Calculated properties

| Formula | Symmetry | Case | Functional | Remark | Energy of formation [eV/atom] | experimental value |
|---|---|---|---|---|---|---|
| Sr2Si3O8 | C2/m | - | GGA-PBEsol | - | -2.9 | - |
| monoclinic Lu2SSe2 | C2/m, monoclinic | atomic ordering with C2/m symmetry | SevenNet-l3i5 (machine-learned potential) | - | -1.9 | - |
| Ta2Au | Fmmm | - | HSE | doubtful: it includes the strain energy of another functional's geometry | -0.1 | - |
| rhombohedral SrCa2Cu9 | R-3m, rhombohedral | - | GGA-PBEsol | - | -0.1 | - |
| U3Si | I4/mmm | started as C2/m | GGA-PBEsol | - | -0.2 | U3Si (I4/mcm): formation enthalpy = -22 kcal/mol (298 K) |
| Au2SnBi | P-6m2 | P-6m2 order with 50% unlike pairs | PET-OMat-S (machine-learned potential) | - | -0.1 | - |
| monoclinic C16H28CuN2O2 | C2/c, monoclinic | - | MS-PBEl | doubtful: it includes the strain energy of another functional's geometry | -0.2 | - |
| cubic La2AgPb | Fm-3m, cubic | - | PET-OMAD-S (machine-learned potential) | - | -0.5 | - |
| NaHf2Cl6 | P-31m | - | DFT-LDA | doubtful: it includes the strain energy of another functional's geometry | -1.8 | - |
| tetragonal Na4UO5 | I4/m, tetragonal | - | r²SCAN+D4 | - | -2.5 | formation enthalpy = -2457 kJ/mol, or -2.5465 eV/atom (298.15 K) |
| tetragonal K2HgTiSe4 | I-42m, tetragonal | - | TPSS | - | -1.0 | - |
| rhombohedral CrOsCo4Al2 | R-3m, rhombohedral | - | DFT-LDA | doubtful: it includes the strain energy of another functional's geometry | -0.1 | - |
| FeCo2Pt5 | Cmmm | - | HSE | doubtful: it includes the strain energy of another functional's geometry | -0.4 | - |
| rhombohedral Mo2V2C3 | R3m, rhombohedral | - | r²SCAN | - | -0.4 | - |
| SnCd2STe2 | P-3m1 | - | mBEEF | doubtful: it includes the strain energy of another functional's geometry | -0.3 | - |
| tetragonal NbRh8 | I4/mmm, tetragonal | - | GGA-PBEsol | - | -0.2 | - |
| rhombohedral HfZrNbN2 | R3m, rhombohedral | - | BEEF-vdW | doubtful: it includes the strain energy of another functional's geometry | -1.3 | - |
| MgHg4S5 | P3m1 | P3m1 order with 10% unlike pairs | r²SCAN-L | doubtful: it includes the strain energy of another functional's geometry | -0.4 | - |
| cubic TiMn4Mo | F-43m, cubic | - | PET-OMat-S (machine-learned potential) | - | -0.2 | - |
| 2H-SiC | - | wurtzite-type initial configuration | r²SCAN-L | - | -0.3 | SiC (cubic, beta, F-43m): formation enthalpy = -65.3 kJ/mol (298.15 K) |
| Mo2AlN | P63/mmc | - | AM05 | doubtful: it includes the strain energy of another functional's geometry | -0.3 | - |
| NiSn2 | I4/mcm | - | BEEF-vdW | doubtful: it includes the strain energy of another functional's geometry | -0.1 | - |
| monoclinic Li2HgSiSe3Te | Cm, monoclinic | - | PET-MAD-S 1.6 (machine-learned potential) | - | -0.8 | - |
| trigonal Cd6STe5 | P3m1, trigonal | - | r²SCAN | - | -0.6 | - |
| trigonal Li7Au2 | P-31m, trigonal | - | BEEF-vdW | - | -0.3 | - |
| CdZn2HgSe4 | I-4 | - | HSE | - | -0.7 | - |
| Rh4NiAg5 | P3m1 | - | r²SCAN | - | 0.2 | - |
| orthorhombic Au3AgIn3Sb2 | C2221, orthorhombic | - | HSE | - | -0.1 | - |
| Cr4Mn2CAs | P-3m1 | - | r²SCAN | - | 0.4 | - |
| trigonal Mg3ZnS2Se2 | P3m1, trigonal | - | r²SCAN | - | -1.4 | - |
| tetragonal Mn2Ga3 | P4/m, tetragonal | FM ordering | AM05 | doubtful: it includes the strain energy of another functional's geometry | -0.1 | - |
| AgBiTe | C2/c | - | r²SCAN+SOC | doubtful: it includes the strain energy of another functional's geometry | 0.0 | - |